First-principles data

| Crystal | Symmetry | Case | Theory | Remark | Electron band mass [m_e] |
|---|---|---|---|---|---|
| Ba₂ZrTiO₆ | P4/mmm | +4.5% uniaxial strain along [001], other dimensions held | DFT (LDA) | doubtful | 0.68 |
| Ba₄PdO₆ | R3̄c | +2.4% biaxial strain in the (10-10) plane, other dimensions held | DFT (PBE) | doubtful | 2.37 |
| Ga₄Te₂SeS | Pm | - | SCAN | - | 0.29 |
| Li₂PbMgP₂O₈ | P3̄ | - | DFT (PBE) | doubtful | 0.73 |
| Mg₂ZnO₃ | P3̄m1 | +2% biaxial strain in the (0001) plane | DFT (LDA) | - | 0.31 |
| BaAg₂ZrTe₄ | Cmm2 | - | DFT (PBE) | - | 0.51 |
| PbAl₂ZrO₆ | P4/mmm | - | DFT (PBEsol) | - | 0.68 |
| Cs₃BiSbBr₉ | P3m1 | -1.2% uniaxial strain along [1-100] | DFT (PBE) | - | 0.44 |